Calculated properties

1. AlH₂ + NiCl₂ → AlH₂Cl + NiCl reaction with all species adsorbed on Al-terminated Ni₂Al₃(101̄1): r2SCAN+rVV10//rev-vdW-DF2 (remark: the same calculation in rev-vdW-DF2 missed its lab check) E_act vs. separately adsorbed reactants 0.83 eV
2. step MoO(OH)Br₂* + H* → MoOBr₂* + H₂O* on Mo₅Si₃(110) with Si termination: optB88-vdW//rev-vdW-DF2 (remark: the same calculation in rev-vdW-DF2 missed its lab check; only an estimate, as no saddle converged) E_act vs. separately adsorbed reactants 1.87 eV
3. reaction Ru(cymene)(tmm)* + O* → Ru(tmm)* + cyclo[C(CH(CH3)2)CH(O)CHC(CH3)CHCH]* on Ru(0001) precovered with 7.5 O per nm², 1.59 nm² cell, cymene: p-cymene, tmm: trimethylenemethane: r2SCAN+rVV10//rev-vdW-DF2 (remark: the same calculation in rev-vdW-DF2 missed its lab check on clean surfaces' barriers; only an estimate, as no saddle converged) E_act vs. separately adsorbed reactants 2.62 eV
4. the reaction Mo(C6H6)2* + O* → Mo(cyclo[CCHCHCHCHCH])(C6H6)* + OH* on Mo(111): rev-vdW-DF2 (remark: this method missed its lab check) E_act vs. separately adsorbed reactants 0.87 eV
5. reaction Ir(C2H4)2(Cp)* + O* → Ir(cyclo[CCHCHCHCH])(C2H4)2* + OH* on Ir(211) precovered with 7.7 O per nm², 1.82 nm² cell: optB88-vdW//rev-vdW-DF2 (remark: the same calculation in rev-vdW-DF2 missed its lab check on clean surfaces' barriers; the barrier may be too high, as the path starts above the reactants' lowest state) E_act vs. separately adsorbed reactants 1.23 eV
6. MoF₆* + SiCl₃* → MoF₅* + SiCl₃F* on Si-terminated h-MoSi₂(101̄1): optB88-vdW//rev-vdW-DF2 (remark: the same calculation in rev-vdW-DF2 missed its lab check; the surface itself rearranges; only an estimate, as no saddle converged; further bonds break past the saddle) E_act vs. separately adsorbed reactants 1.05 eV
7. conversion of Ta(CH₃)₂(NH₂)Cl₂* + H* to Ta(CH₃)(NH₂)Cl₂* + CH₄* on the N termination of ε-TaN(101̄1): optB88-vdW//rev-vdW-DF2 (remark: the same calculation in rev-vdW-DF2 missed its lab check; a bond is so stretched that an adsorbate may be little more than its pieces; the barrier may be far too high, as the path may not begin at the reactant's lowest pose) E_act vs. separately adsorbed reactants 1.59 eV
8. reaction CuI* + Al* → AlI* + Cu* on Cu(111): rev-vdW-DF2 (remark: this method missed its lab check; the saddle is only one stage's, and another may be higher; a lower minimum lies just before the saddle; DFT didn't follow the whole path; the top lies below the separated reactants or products) E_act vs. separately adsorbed reactants -0.12 eV
9. Pt(111) surface reaction H* + ZnF* → HF* + Zn*: RPBE//rev-vdW-DF2 (remark: the path's real top is probably higher; only an estimate, as no saddle converged; the top lies below the separated reactants or products) E_act vs. separately adsorbed reactants 0.59 eV
10. RhCl(CO)₂* + B* → Rh(CO)₂* + BCl* on Rh(211) predosed to 10.3 B per nm², 1.07 nm² cell: rev-vdW-DF2 (remark: this method missed its lab check on clean surfaces' barriers; it may split as it lands; the surface itself rearranges) E_act vs. separately adsorbed reactants 1.00 eV
11. Ti(CH₃)Cl₃ + AlH₃ → Ti(CH₃)Cl₂ + AlH₃Cl reaction with all species adsorbed on Al-terminated Al₃Ti(110): r2SCAN+rVV10//rev-vdW-DF2 (remark: the same calculation in rev-vdW-DF2 missed its lab check) E_act vs. separately adsorbed reactants 0.72 eV
12. SiH₄* + Cl* → SiH₃* + HCl* on the Si-terminated HfSi(210) surface (b < c < a): r2SCAN+rVV10//rev-vdW-DF2 (remark: the same calculation in rev-vdW-DF2 missed its lab check; the path's real top is probably higher; only an estimate, as no saddle converged; a reactant or product has no intact minimum) E_act vs. separately adsorbed reactants 2.10 eV
13. step ZrBr₄* + AlH₃* → AlH₃Br* + ZrBr₃* on ZrAl₃(110) (D0_23 structure, Al-terminated): r2SCAN+rVV10//rev-vdW-DF2 (remark: the same calculation in rev-vdW-DF2 missed its lab check; the barrier may be too low, as DFT didn't follow the whole path; a much lower path may exist) E_act vs. separately adsorbed reactants 1.54 eV
14. surface reaction HCl* + O* → OH* + Cl* on the Si/Ti-terminated Ti₅Si₃(0001) surface: rev-vdW-DF2 (remark: this method missed its lab check; the program warned about an electronic state; an adsorbed atom has sunk below the surface) E_act vs. separately adsorbed reactants 0.31 eV
15. reaction ScCp3* + H* → ScCp2* + CpH* on Sc/Si-terminated ScSi(010) (axes c < a < b): rev-vdW-DF2 (remark: this method missed its lab check; an adsorbate's ring lies on the surface, and has nearly left its metal; the barrier may be far too high, as the path may not begin at the reactant's lowest pose; only an estimate, as no saddle converged) E_act vs. separately adsorbed reactants 0.88 eV
16. Co(tmeda)Cl₂* + SiH₃* → Co(tmeda)Cl* + SiH₃Cl* on CoSi₂(111) (Si-terminated), tmeda: tetramethylethylenediamine: optB88-vdW//rev-vdW-DF2 (remark: the same calculation in rev-vdW-DF2 missed its lab check; only an estimate, as no saddle converged) E_act vs. separately adsorbed reactants 0.38 eV
17. Ti(CH₃)Cl₃* + H* → TiCl₃* + CH₄* on Si-terminated C54-TiSi₂(111) at a precoverage of 17.6 H/nm², 1.36 nm² cell: optB88-vdW//rev-vdW-DF2 (remark: the same calculation in rev-vdW-DF2 missed its lab check on clean surfaces' barriers; the surface itself rearranges; the layer rearranges into a higher form than its reference, and a lower one may exist; it may split as it lands; the layer has a lower arrangement that the search missed; the barrier may be far too high, as the path may not begin at the reactant's lowest pose; the search may have missed a lower arrangement of the layer; may include a further rebuilding of the surface) E_act vs. separately adsorbed reactants 1.43 eV
18. Al(N(CH₃)₂)3* + RuCl₂(CO)₃* → Al(N(CH₃)₂)3Cl* + RuCl(CO)₃* on the Al/Ru-terminated RuAl(110) surface: rev-vdW-DF2 (remark: this method missed its lab check; the saddle is only one stage's, and another may be higher; a much lower path may exist; DFT didn't follow the whole path) E_act vs. separately adsorbed reactants 3.08 eV
19. reaction Ni(tmeda)Cl2* + Al* → Ni(tmeda)Cl* + AlCl* on Al-terminated NiAl(100), tmeda: tetramethylethylenediamine: r2SCAN+rVV10//rev-vdW-DF2 (remark: the same calculation in rev-vdW-DF2 missed its lab check; the barrier may be too low, as DFT didn't follow the whole path; the barrier may be far too high, as the path may not begin at the reactant's lowest pose) E_act vs. separately adsorbed reactants 1.38 eV
20. reaction Sc(Me-amd)Cp2* + H* → ScCp2* + HMe-amd* on Al/Sc-terminated Al3Sc(111) precovered with 6.9 H per nm², 2.03 nm² cell, HMe-amd: N,N'-dimethylacetamidine, Me-amd: N,N'-dimethylacetamidinate: rev-vdW-DF2 (remark: this method missed its lab check on clean surfaces' barriers; the layer rearranges into a higher form than its reference, and a lower one may exist; the search may have missed a lower arrangement of the layer; only an estimate, as no saddle converged) E_act vs. separately adsorbed reactants 2.29 eV
21. reaction Si2H6* + Cl* → SiH3SiH2* + HCl* on Si-terminated MnP-type RhSi(011) (axes b < a < c) precovered with 8.8 Cl per nm², 1.58 nm² cell: optB88-vdW//rev-vdW-DF2 (remark: the same calculation in rev-vdW-DF2 missed its lab check on clean surfaces' barriers; an adsorbed state may be short-lived; a lower minimum lies just before the saddle; DFT didn't follow the whole path) E_act vs. separately adsorbed reactants 0.97 eV
22. reaction Si₂H₆(a) + F(a) → SiH₃SiH₂(a) + HF(a) on Si-terminated (112) tetragonal WSi₂ precovered to 14.5 F per nm², 1.24 nm² cell: optB88-vdW//rev-vdW-DF2 (remark: the same calculation in rev-vdW-DF2 missed its lab check on clean surfaces' barriers; the surface itself rearranges; the layer rearranges into a lower form than its reference; the layer has a lower arrangement that the search missed; the layer rearranges into a higher form than its reference, and a lower one may exist; may include a further rebuilding of the surface) E_act vs. separately adsorbed reactants 2.51 eV
23. the reaction Al(C2H5)2* + CuI* → Al(C2H5)2I* + Cu* on Al/Cu-terminated η2-CuAl(001) (axes b < c < a): RPBE//rev-vdW-DF2 E_act vs. separately adsorbed reactants 0.85 eV
24. the reaction Pt(CH3)3(Cp)* + H* → Pt(CH3)3* + CpH* on Si-terminated PtSi(011) (axes b < a < c) precovered with 2.5 H per nm², 1.58 nm² cell: RPBE//rev-vdW-DF2 (remark: the path may rise further; only an estimate, as no saddle converged) E_act vs. separately adsorbed reactants 1.33 eV
25. surface reaction MoF₅* + Si* ⟶ MoF₄* + SiF* over Si-terminated Mo₃Si(110) with 8.9 nm⁻² of preadsorbed Si, 1.35 nm² cell: r2SCAN+rVV10//rev-vdW-DF2 (remark: the same calculation in rev-vdW-DF2 missed its lab check on clean surfaces' barriers; only an estimate, as no saddle converged) E_act vs. separately adsorbed reactants 0.70 eV
26. reaction ZrCpCl3* + SiCl3* → ZrCpCl2* + SiCl4* on Si-terminated ZrSi2(021) (axes c < a < b): RPBE//rev-vdW-DF2 (remark: only an estimate, as no saddle converged; further bonds break past the saddle) E_act vs. separately adsorbed reactants 1.04 eV
27. reaction SiH₄* + Cl* → SiH₃* + HCl* on Ni/Si-terminated NiSi(111) precovered with 6.9 Cl per nm², 1.16 nm² cell: rev-vdW-DF2 (remark: this method missed its lab check on clean surfaces' barriers; the layer rearranges into a higher form than its reference, and a lower one may exist; the surface itself rearranges; DFT didn't follow the whole path) E_act vs. separately adsorbed reactants 1.46 eV
28. the reaction Hf(MeCp)2(NH)* + H* → Hf(MeCp)(NH)* + MeCpH* on Hf/N-terminated HfN(100), MeCpH: 1-methylcyclopentadiene: optB88-vdW//rev-vdW-DF2 (remark: the same calculation in rev-vdW-DF2 missed its lab check; an adsorbate's ring lies on the surface, and has nearly left its metal; the barrier may be far too high, as the path may not begin at the reactant's lowest pose; only an estimate, as no saddle converged) E_act vs. separately adsorbed reactants 1.55 eV
29. reaction Cu(acac)* + H* → Cu* + Hacac* on Al/Cu-terminated θ-CuAl2(101), Hacac: acetylacetone (enol), acac: acetylacetonate: optB88-vdW//rev-vdW-DF2 (remark: the same calculation in rev-vdW-DF2 missed its lab check; the surface itself rearranges; a lower path, on which other bonds change too, may exist; an earlier saddle may be higher) E_act vs. separately adsorbed reactants 1.66 eV
30. reaction Ni(CH2CHCH2)(Cp)* + H* → Ni(Cp)* + CH3CHCH2* on Si-terminated NiSi2(111) precovered with 5.2 H per nm², 1.15 nm² cell: rev-vdW-DF2 (remark: this method missed its lab check on clean surfaces' barriers; the barrier may be too high, as the path starts above the reactants' lowest state; a lower path, on which other bonds change too, may exist; the path may rise further; only an estimate, as no saddle converged) E_act vs. separately adsorbed reactants 1.82 eV
31. Mo(NH)F₄(a) + H(a) → Mo(NH)F₃(a) + HF(a) step on a β-Mo₂N(001) slab with both Mo and N in the terminating layer: r2SCAN+rVV10//rev-vdW-DF2 (remark: the same calculation in rev-vdW-DF2 missed its lab check; only an estimate, as no saddle converged) E_act vs. separately adsorbed reactants 2.15 eV